Calculations on Sc4PdPt2 (space group R-3m, #166) with DFT-r2SCAN yield a plasma frequency of 3.38 eV, a rms Fermi velocity of 4.15 ×10⁵ m/s, a resistivity times mean free path of 18.6 ×10⁻¹⁶ Ω m², a lowest plasma frequency of 3.23 eV, a highest plasma frequency of 3.46 eV and a resistivity times mean free path along best axis of 17.8 ×10⁻¹⁶ Ω m².
With r2SCAN+rVV10, we obtain for C6H16Br4Cu2N2 (space group P2_1/c, #14) a hole density of states mass of 13 m_e, an effective density of valence states at 300 K of 1.1e+21 per cm³ and a distance to the next valence band of 0.00 eV.